{"compound": "the reaction RhCp(CO)2* → RhCp(CO)* + CO* on Rh(111) precovered with 1.3 (Cp) per nm²", "system": "1.57 nm² cell", "method": "rev-vdW-DF2", "Rh–C distance in the transition state, breaking bond [Å]": 2.58, "absolute value of the transition-state imaginary frequency, frozen slab [cm^-1]": 122, "Bader charge on the adsorbate in the transition state (net) [e]": -0.24, "change in forward activation energy on including zero-point energy [eV]": -0.01}